Computed values

A sheet of HfSnS2Te2 (+1.5% uniaxial strain in its plane, at right angles to a shortest lattice vector) was studied in RPBE, where its near-Fermi-level density of states (DOS, window half-width ≈ 0.2 eV) equals 0.254 states/eV per atom.

SrBaRu2O6 [Fm-3m] was studied in GGA-PBEsol, where its near-Fermi-level density of states (DOS, window half-width ≈ 0.2 eV) equals 0.572 states/eV per atom and its DOS spin polarization near E_F equals 12.71 %.

WHfSi2 [P-6m2] was studied in r2SCAN meta-GGA, where its near-Fermi-level density of states (DOS, window half-width ≈ 0.2 eV) equals 0.418 states/eV per atom and its mean Fermi velocity ⟨v_F⟩ equals 4.531 10⁵ m/s.

TiCd [R-3m] was studied in GGA-PBE, where its near-Fermi-level density of states (DOS, window half-width ≈ 0.2 eV) equals 0.916 states/eV per atom and its mean Fermi velocity ⟨v_F⟩ equals 2.851 10⁵ m/s.

Ti3Mn3InP [Amm2] (on the lattice of Ti3Mn3InAs) was studied in DFT-LDA (remark: doubtful), where its near-Fermi-level density of states (DOS, window half-width ≈ 0.2 eV) equals 0.907 states/eV per atom, its DOS spin polarization near E_F equals -17.37 % and its maximum site-projected spin moment equals 2.219 μ_B.

Within GGA-PBEsol, Bi2RuFeO6 [R3] (-1% biaxial strain in the (0001) plane) (remark: doubtful: the average over energy may be far from the value at the Fermi level itself, and can even change the other way) is found to have a near-Fermi-level density of states (DOS, window half-width ≈ 0.2 eV) of 0.676 states/eV per atom.

ZrHf4N5 [R-3m] was studied in r2SCAN meta-GGA, where its near-Fermi-level density of states (DOS, window half-width ≈ 0.2 eV) equals 0.303 states/eV per atom.

Nb3TaCN2 [I4mm] (at 6 gigapascals) was studied in DFT-LDA, where its near-Fermi-level density of states (DOS, window half-width ≈ 0.2 eV) equals 0.457 states/eV per atom.

Within GGA-PBEsol, Cu3Zn2Al5 [Cm] (+2.4% uniaxial strain along [001]) is found to have a near-Fermi-level density of states (DOS, window half-width ≈ 0.2 eV) of 0.291 states/eV per atom, a strain energy E_s of 1.313 meV per atom and a uniaxial stress (tension positive) of 1.280 GPa.

Within DFT-LDA, LiCoGa2 [Fm-3m] is found to have a near-Fermi-level density of states (DOS, window half-width ≈ 0.2 eV) of 0.492 states/eV per atom, a mean Fermi velocity ⟨v_F⟩ of 5.990 10⁵ m/s, a Voigt–Reuss–Hill shear modulus of 60.20 GPa, a VRH Young's modulus of 156.4 GPa, an elastic constant C11 of 161.2 GPa and an elastic constant C12 of 114.4 GPa.

Sc2B3As5 [Fmm2] (at 0.5 gigapascals) was studied in DFT-LDA, where its near-Fermi-level density of states (DOS, window half-width ≈ 0.2 eV) equals 0.347 states/eV per atom.

NdAuPb [P63/mmc] was studied in GGA-PBEsol, where its near-Fermi-level density of states (DOS, window half-width ≈ 0.2 eV) equals 2.320 states/eV per atom, its DOS spin polarization near E_F equals 81.09 %, its maximum site-projected spin moment equals 3.229 μ_B and its relative total energy (P63mc phase taken as zero) equals 49.40 meV per atom.